Simulation summary

Compound & Space group & Case & Functional & Remark & Result & measured \\
\hline
CaCO3·5H2O & Cc & - & HSE & - & calculated minimum direct energy gap 6.69 eV & - \\
K2Ru2O3(PO4)2 & R32 & - & HSE & - & largest site-resolved magnetic moment 1.31 μ_B; saturation magnetization 0.00 T & - \\
Hf3WN6 & Pcca & - & r²SCAN & - & enthalpy of formation -1.5 eV atom⁻¹ & - \\
YCoRu & Imma & (011) slab & r²SCAN & - & surface energy σ 1.8 J m-2 & - \\
Mg2SnGeP4 & I-4 & - & HSEsol & - & volume 23 Å³/atom & - \\
FeTe2 & Pnma & (410) slab, NM calculation & r2SCAN+rVV10 & - & ionization potential (IP) 4.7 eV & - \\
BaCr2Te4 & P2/c & - & r²SCAN & - & ρ_calc 5.42 g/cm3; E_compound − E_competing phases 51 meV atom⁻¹; cohesive energy E_c 3.47 eV atom⁻¹ & - \\
BaIn2Ge6As2 & P-3m1 & - & r²SCAN & - & enthalpy of formation -0.3 eV atom⁻¹ & - \\
NaScMoO5 & Pna2_1 & NM calculation & r²SCAN & - & volume 14 Å³/atom & - \\
SiS & Pmna & - & HSE & - & calculated minimum direct energy gap 2.95 eV & - \\
TiBe3O & P3 & - & r²SCAN & - & bulk elastic modulus 144 GPa & - \\
NiSe & Cmc2_1 & - & r2SCAN+rVV10 & - & ρ_calc 7.10 g/cm3; cohesive energy E_c 4.14 eV atom⁻¹; total DOS at the Fermi energy 0.457 per eV per atom & NiSe (phase not stated): density 7.2 g/cm³ (300 K), cohesive energy 728 kJ/mol (heats of formation) \\
BaCoPtO4 & P-1 & - & r2SCAN+U & the magnetic order is undecided & largest site-resolved magnetic moment 1.78 μ_B; saturation magnetization 0.00 T; energy change from FM to the most stable non-FM ordering -1 meV per magnetic atom & - \\
YCF7 & P-3 & - & r2SCAN+rVV10 & - & magnetization M 0.0 Bohr magnetons per atom & - \\
Mn2CoPd & Fm-3m & - & r²SCAN & - & magnetization M 2.3 Bohr magnetons per atom & - \\
Mg4SnO5 & C2/m & - & r2SCAN+rVV10 & - & ρ_calc 4.38 g/cm3; E_compound − E_competing phases 118 meV atom⁻¹; cohesive energy E_c 5.09 eV atom⁻¹ & - \\